DFT results

* Na₂Mn₃O₇ [P-1], hydrogen atom occupying an oxygen lattice site (HO) (site 5 of 7), 1/14 substitution: PBE+rVV10L (remark: doubtful: it includes the strain energy of another functional's geometry) ΔE_sub 3.52 eV
* TiPt₃Si₄ [Pm], zinc atom occupying a silicon lattice site (ZnSi) (site 2 of 4), 1/16 substitution: WC (remark: doubtful: it includes the strain energy of another functional's geometry) ΔE_sub 0.55 eV
* MoSSe [P-6m2], Sb substituting for Se, under +2% of biaxial strain in the (0001) plane, 1 in 8: revPBE (remark: doubtful: it includes the strain energy of another functional's geometry) ΔE_sub 1.91 eV
* In2GaSb3 [Cm], Sn substituting for Ga, 1 in 5: SevenNet-0 (machine-learned potential) ΔE_sub 0.34 eV
* rutile NiF₂ [P4₂/mnm], oxygen atom occupying a fluorine lattice site (OF), 1-in-16 doping, with -0.8% equibiaxial strain parallel to (001): GGA-PBEsol ΔE_sub 1.60 eV
* SrSi₂ [P4₃32], gallium atom occupying a silicon lattice site (GaSi), 1/16 substitution: GGA-PBEsol (remark: doubtful) ΔE_sub -0.18 eV
* Al₂PAs [R3m], zinc atom occupying an aluminum lattice site (ZnAl) (next to 3 As and 1 P), 1/16 substitution: PET-OMat-S (machine-learned potential) ΔE_sub 1.05 eV
* Mo₃CrN₄ [P-6m2], manganese atom occupying a chromium lattice site (MnCr), 1/4 substitution: GGA-PBEsol ΔE_sub 0.83 eV